interstitial fluorine just below the molybdenum (111) surface, 9.7 F/nm² adlayer (5 per cell), weakest-bound atom placed in its most stable position at most 2.15 Å beneath the surface, all others adsorbed / rev-vdW-DF2 (remark: this method missed its lab check on pure metals; metastable, as a structure with another adatom moved lies lower) / energy referenced to fluorine adsorbed on the surface: 4.75 eV
subsurface interstitial F under the Si-terminated hexagonal MoSi2(10-11) surface, the most weakly bound atom of an adsorbed layer of 5.6 F atoms/nm² (4 per cell), with the others left on the surface, most stable site 2.15 to 4.3 Å deep / r²SCAN+rVV10 on rescaled rev-vdW-DF2 geometries (remark: the same calculation in rev-vdW-DF2 missed its lab check on pure metals; metastable, as a structure with a displaced host atom lies lower) / energy referenced to fluorine adsorbed on the surface: 5.16 eV
subsurface F_i at the Ni-terminated δ-Ni2Si(100) surface, in the b < a < c setting, the most weakly bound of 5 F adatoms per cell (9.6 nm⁻²), in its most stable site up to 2.15 Å beneath the surface, the others remaining adsorbed / RPBE on rescaled rev-vdW-DF2 geometries (remark: the same calculation in rev-vdW-DF2 missed its lab check on pure metals; the layer reconstructs the surface, and other reconstructions may be lower; a whole plane shifted sideways, so it may depend on the slab's size; reference state: metastable, as a structure with another adatom moved lies lower) / energy referenced to fluorine adsorbed on the surface: 2.57 eV